When a Sb substitutional on In in ordered In$_{0.25}$Al$_{0.75}$P in P-43m (an ordered alloy) is calculated with DFT-r2SCAN, the shortest Sb–P bond length, q = +1 is 2.60 angstrom, the Sb displacement from the ideal lattice site, charge state +1 is 0.01 angstrom, the shortest Sb–P bond length, q = 0 is 2.67 angstrom, the Sb displacement from the ideal lattice site, charge state 0 is 0.01 angstrom, the shortest Sb–P bond length, q = -1 is 2.59 angstrom and the Sb displacement from the ideal lattice site, charge state -1 is 0.83 angstrom.